First-principles data

MgGa2SnN4 (#31) by r²SCAN -> net moment 0.00 μB per atom
Y2W2O7 (#12) by r²SCAN+U+rVV10 (remark: the magnetic order is undecided) -> net moment 0.00 μB per atom